First-principles data

Crystal & Case & Method & Remark & e²qQ/h (⁹¹Zr) [MHz] & EFG asymmetry parameter η \\
\hline
monoclinic ZrO$_2$ & N$_\text{O}$–C$_\text{O}$ complex, charge 0, spin 1/2, on the O site with 4 Zr at a mean 2.21 Å and the O site with 3 Zr at a mean 2.09 Å, about C1 symmetry, nucleus: Zr with 5 O at 2.05 to 2.20 Å, 1 N at 2.11 Å and 1 C at 2.17 Å, 2.11 Å from the atom with the most spin & hybrid DFT (HSE06) & this charge is never the stable one; the sign means little, as η is near 1 & -27.2 & 1 \\